First-principles data

| formula | case | functional | remark | result |
|---|---|---|---|---|
| bond scission of adsorbed Ir(CH2CHCH2)(CO)3 that gives Ir(CH2CHCH)(CO)3* and H* on iridium (111) | - | optB88-vdW//rev-vdW-DF2 | the same calculation in rev-vdW-DF2 missed its lab check; a bond is so stretched that an adsorbate may be little more than its pieces; a ligand is bound by another atom than usual; the barrier may be far too high, as the path may not begin at the reactant's lowest pose; it probably has a faster way to split | forward activation barrier from the adsorbed reactant 0.77 eV |
| In-Ga-Zn oxide (amorphous, 1:4:1 metal atomic ratio) | Ga atom (with a share of the trapped electrons; neighbours O at 1.89, 1.90 and 1.93 Å; nearest metal In at 2.76 Å; 2.39 Å from the defect) at interstitial H (charge -1; as a hydroxyl; nearest metals Ga at 2.4 Å, Zn at 2.4 Å, Ga at 2.5 Å, Ga at 2.5 Å and In at 2.8 Å) | HSE06 on r²SCAN geometries | such values missed their lab check; a learned potential made the glass; metals trap two of the electrons, and in HSE06 such forms are almost never as stable as charge +1 | nuclear quadrupole coupling constant C_Q of ⁷¹Ga -19.5 MHz; quadrupole asymmetry parameter η 0.43 |
| α-cristobalite SiO2(101) slab with a surface F density of 4.9 atoms/nm² | C atom (bonded to 2 H, N and C; C-N 1.46 Å, C-C 1.53 Å; one of 3 alike) of intact adsorbed Hf(NEtMe)4, surface coverage 0.61 nm⁻² | HSE06 ΔSCF on r²SCAN+rVV10 geometries | its lab check passed, but had no case like this | C 1s BE (vs. E_vac of the adsorbate-free surface, one-point calibration to experiment) 291.37 eV |
| reaction Al(N(CH3)2)(acac)* → Al(acac)* + N(CH3)2* on Al-terminated Ni2Al3(10-11) | acac: acetylacetonate | rev-vdW-DF2 | - | r(Al···N) of the scissile bond in the transition structure 3.41 angstrom; transition-state imaginary-mode wavenumber with immobile slab atoms, sign dropped 80 cm⁻¹; net Bader charge on the adsorbate in the activated complex -2.46 e; zero-point energy correction to the forward activation energy -0.08 eV |
| amorphous Ga-Zn mixed oxide with a molar Ga-to-Zn ratio of 5:1 | Ga atom (neighbours O at 1.83, 1.86 and 2.02 Å; H at 1.95 Å; nearest metal Ga at 2.59 Å; 1.85 Å from the defect) with the most spin in its sphere at an O vacancy holding one H (charge 0; as H on metal; the missing O was bonded to 3 Ga; nearest metals Ga at 1.8 Å, Ga at 1.9 Å, Ga at 2.5 Å, Ga at 3.0 Å and Zn at 3.0 Å) | r2SCAN | not checked against measurements; a learned potential made the glass; this method's Ga and In couplings were 30 to 70% too small in two measured radicals; the isotropic part lacks core polarization; this form is never the stable one in HSE06 | ⁶⁹Ga isotropic hyperfine coupling constant 1486 MHz; smallest-magnitude principal value of the ⁶⁹Ga hyperfine tensor 1416 MHz; principal ⁶⁹Ga HFCC (middle in magnitude) 1425 MHz; largest-magnitude ⁶⁹Ga A-tensor principal component 1617 MHz |
| reaction Ni(CH2CHCH2)(Cp)* → Ni(CH2CHCH2)* + (Cp)* on Ni-terminated δ-Ni2Si(100) (axes b < a < c) precovered with 3.8 Cl per nm² | 1.05 nm² surface supercell | RPBE//rev-vdW-DF2 | the layer rearranges into a higher form than its reference, and a lower one may exist; close to its periodic image, so may depend on the cell's size; DFT didn't follow the whole path; the reactant is unbound in this method, so this means little | forward activation barrier from the adsorbed reactant 0.31 eV |
| am-InGaZnO4 | Zn atom (bonded to 5 O; 3.57 Å from the defect) at an O vacancy holding one H (charge -1; as H on metal; the missing O was bonded to 3 In and 1 Zn; nearest metals In at 2.1 Å, In at 2.1 Å, In at 2.4 Å, Zn at 2.4 Å and Zn at 3.0 Å) | r2SCAN | such values missed their lab check; a learned potential made the glass; it may ionize in a larger cell; metals trap two of the electrons, and in HSE06 such forms are almost never as stable as charge +1 | ⁶⁷Zn quadrupolar coupling constant C_Q 27.8 MHz; quadrupole asymmetry parameter η 0.74 |
| amorphous Ga-Zn mixed oxide with a molar Ga-to-Zn ratio of 1:2 | O atom (bonded to 1 Ga and 2 Zn; 3.72 Å from the defect) at interstitial H (charge -1; as a hydroxyl; nearest metals Zn at 2.4 Å, Zn at 2.4 Å, Zn at 2.7 Å, Zn at 2.9 Å and Ga at 3.3 Å) | r2SCAN | such values missed their lab check; a learned potential made the glass; metals trap two of the electrons, and in HSE06 such forms are almost never as stable as charge +1; includes a lasting rearrangement of the glass | ¹⁷O quadrupole coupling C_Q (eQV_zz/h) 4.42 MHz; quadrupole asymmetry parameter η 0.76 |
| H-terminated diamond(111), with one H on each top C atom | ordered monolayer of the alkene C14H28 (C-H* + R-CH=CH2 → C-CH2CH2R*, R = dodecyl), packing density 5.21 molecules/nm², 2 per supercell | rev-vdW-DF2 | this kind of calculation missed its lab check; such changes were mostly too negative | change in work function after coating, taken as the vacuum-level step with band bending neglected -0.46 eV |
| clean InAs(110) | reaction Zn(C2H5)2(g) → ZnC2H5* + C2H5* (dissociative adsorption; ZnC2H5 goes to the As atom and C2H5 to the In atom) at two bonded surface atoms (bare In and bare As), 1.57 nm² cell | RPBE//r²SCAN+rVV10 | r2SCAN+rVV10 missed its lab check on barriers | transition-state energy relative to the adsorbed state 0.27 eV; TS energy vs. separated reactants 0.69 eV; E_a,rev 0.78 eV; overall energy barrier (largest rise from any state to a later one) 0.69 eV |
| rutile (titanium dioxide) | Ti-site Ru, q = +2, S = 1, approximate C2 symmetry | PBEsol on HSE06 geometries | - | net spin magnetization summed over all O sites 0.74 electrons; net spin magnetization summed over all Ru sites 1.16 electrons; net spin magnetization summed over all Ti sites 0.10 electrons |
| Cl substituting for Si at the metastable form of the coincidence interface of Si-terminated NiSi2(111) with N-terminated TiN(111) | areal solute density 1/0.88 nm⁻², commensurate 7:12 surface cells, θ = 10.9°, ε(TiN) = -2.8%, -2.8% | r2SCAN | not checked against measurements; an idealized interface, with no sites tried inside the TiN; the clean interface may be only metastable; the solute relaxes over 1 Å off that site | E_seg at the most stable segregation site, relative to a substitutional site in bulk NiSi2 (negative if bound) -1.82 eV |